PtAc2RaO5 (space group P4/mbm, tetragonal) by r²SCAN shifted to the HSE06 gap → n_o(589 nm) 2.23, refractive index along the c axis at 589 nm 2.26
Pr6N3S4Br (space group Pnma, orthorhombic) by r²SCAN shifted to the HSE06 gap → refractive index at 589 nm for light polarized along a 2.65, refractive index along the b axis at 589 nm 2.63, refractive index along the c axis at 589 nm 2.69
Sn2Ca2Se5 (space group Cmc2_1, orthorhombic) by r²SCAN+rVV10 shifted to the HSE06 gap → refractive index at 589 nm for light polarized along a 3.16, refractive index along the b axis at 589 nm 2.90, refractive index along the c axis at 589 nm 3.17
C17H19ClO (space group P-1, triclinic) by r²SCAN+rVV10 shifted to the HSE06 gap → index of refraction at 589 nm for light polarized 7° from the c-axis 1.71, refractive index at 589 nm in a direction 24° from the b axis 1.75, n(589 nm) at 42° from the a axis 1.85